WN (tungsten mononitride) [Pm-3m, #221], C<sub>i</sub>, energetically preferred site, C with 6 neighboring W by DFT-r2SCAN => d<sub>min</sub>(C-W) 2.16 Å, C offset from the nearest ideal W position 2.05 Å